The vacancy-Ca pair (V_O–Ca_Zr) in baddeleyite (zirconium(IV) oxide) (charge +1, spin 1/2, on the O site with 3 Zr at a mean 2.09 Å, about C1 symmetry, nucleus: O with 2 Zr at 1.98 to 2.08 Å and 1 Ca at 2.27 Å, 2.83 Å from the atom with the most spin) was studied in HSE06 (remark: this charge is never the stable one), where its l = 1 component of the spin population in the atom's PAW sphere equals 0.027 electrons.
Within HSE06, O interstitial near the amorphous HfO₂/amorphous In₂O₃ interface (interface 1, depth 1.4 Å into a-In₂O₃, CN(In) = 2 and CN(O) = 1 for charge +2, CN(In) = 4 for charge -2) (remark: one site in one model) is found to have a net spin magnetic moment in charge state -1 of 1 Bohr magnetons, a nearest-neighbor distance of the O atom, to In, charge state -1 of 2.099 Å, a q_IAO(O), charge state -1 of -0.82 e and a Hirshfeld spin moment of the O atom carrying the most spin, charge state -1 of 0.74 Bohr magnetons.
Within RPBE on r2SCAN+rVV10 geometries, a shorted capacitor of polar (Pca21) HfO2 (111) between Ru(0001) electrodes (6 cation planes thick, hcp Ru strained to fit the film, abrupt single-domain model, polarization counted from cubic fluorite, with 1/2 O removed and 1/2 N added for each outermost cation at its top interface, polarized away from the top interface) (remark: not checked against measurements) is found to have an out-of-plane electric field E_film (negative if opposed to the polarization P) of 1.9 MV/cm.
Within r2SCAN ΔSCF, the Sn-O pair (Sn_In–O_P) in indium monophosphide (InP) (charge 0, atom: O with 3 In at 2.17 Å, part of the defect) (remark: such values missed their lab check; one k-point can split like atoms by about 0.3 eV) is found to have a ΔE_B(O 1s) relative to O_P (q = +1) of -1.10 eV, an initial-state O 1s binding-energy shift with respect to the O_P defect with charge +1 of -1.38 eV and a final-state contribution to the O 1s core-level shift relative to O on the P site in charge state +1 of 0.28 eV.
Within HSE06 on r2SCAN+rVV10 geometries, rock salt AlN with Ga on 4.17% of the cation sites and La on 4.17% of the cation sites (stress-free, one quasi-random Al44Ga2La2N48 cell) (remark: the same calculation in r2SCAN+rVV10 missed its lab check) is found to have an energy relative to the wurtzite phase of 432.3 meV per formula unit.
Within LC-ωPBE-D3(BJ)/SMD//B3LYP-D4, the aqueous cleavage of the Si-Si bond of Si(OSiH3)(SiH3)2-SiH3 (a cluster model of silicon under its native oxide) by HF2⁻ (3 further explicit waters, etchant at 1 mol/L, associative path) (remark: this method missed its lab check; the change with temperature is unreliable) is found to have a log10 of the Eyring rate constant per bond (s⁻¹) at 80 °C and 1 M etchant of -3.1.
Within optB86b-vdW on r2SCAN geometries, Pt dissolved in titanium diboride (TiB₂) (#191) (chemical potentials bounded by the elemental phases or spontaneous vacancy formation, competing compounds not considered) (remark: the same calculation in r2SCAN missed its lab check; may not be converged with the cell's size; this route is in doubt) is found to have an equilibrium activation energy Q for diffusion via Ti vacancies in the Ti-rich limit, measured from its lowest-energy site of 11.81 eV and an activation energy for Ti-vacancy-mediated diffusion at equilibrium under B-rich conditions, referenced to the most stable site of 6.57 eV.
Within r2SCAN, N on O's site in amorphous In-Ga oxide (In:Ga = 1:5) (at an O site originally bonded to Ga at 1.86 Å, Ga at 1.89 Å, In at 2.08 Å) (remark: a learned potential made the glass; not checked against measurements, and a related check on crystals missed; a single hole may be bound too weakly; one site in one model; includes a lasting rearrangement of the glass) is found to have a (+/0) level's depth below the conduction band minimum of 1.83 eV and a (+/0) level relative to the valence band maximum of 0.30 eV.
A Zn atom (bonded to 4 O at 1.93 to 2.00 Å) in amorphous In-Zn oxide (In:Zn = 1:5) (defect-free, quenched sample 3) was studied in r2SCAN with semicore states (remark: such values missed their lab check; a learned potential made the glass), where its ⁶⁷Zn C_Q equals 10.5 MHz.
The band of the antisymmetric N-H stretch of NH2 bonded to Si (the lower in wavenumber of 2 such; one mode per cell) at the reacting site before the step N-H* + HfCl4 → N-HfCl3* + HCl on amorphous Si₃N₄ with 4.3 NH₂/nm² and 4.3 NH/nm² (cell area 1.2 nm²) was studied in r2SCAN+rVV10 (remark: such values missed their lab check in r2SCAN+rVV10; one small patch, and a learned potential made the glass), where its wave number (harmonic) equals 3557 1/cm, its 0→1 transition wavenumber (Morse oscillator estimate) equals 3401 1/cm and its ω_harm (D in place of H) equals 2618 1/cm.
The reaction Si-O + H2S → Si-SH + H-O of one molecule with one Si-O bond in PSG with a 1:8 P:Si atomic ratio (modeled as Si₃₂P₄O₇₄) (in the product structure for one 1.62 Å bond of the attacked SiO4 unit, selected for low transition-state energy, the leaving O bridging 2 Si at an angle of 132°) was studied in r2SCAN+rVV10 (remark: the glass is a bond-switching model), where its leaving-group distance d(Si–O_lg) at the attacked Si equals 2.60 Å, its Si–S distance (attacked atom to the molecule's S) equals 2.12 Å, its distance of the transferred hydrogen atom from the molecule's sulfur atom equals 2.48 Å and its distance between the leaving O and the transferred H equals 0.97 Å.
Hg incorporated on the Ti sublattice (Hg_Ti) in rutile titanium(IV) oxide (#136) (overall spin moment 1 μB when the defect charge is +1, 0 μB when it is 0) was studied in r2SCAN (remark: one charge is never the lowest (negative U); depends on the cell's size; such values missed their lab check), where its effective mode energy in charge state +1, one-dimensional +1/0 configuration coordinate equals 33 meV, its relaxation energy in charge state 0, from the equilibrium geometry of charge state +1 equals 0.78 eV, its Huang-Rhys parameter for charge state 0, from the relaxed geometry of charge state +1 equals 18, its effective mode energy in charge state 0, one-dimensional +1/0 configuration coordinate equals 34 meV and its photoluminescence linewidth at 0 K for recombination of a conduction-band electron with the defect in charge state +1 equals 0.48 eV.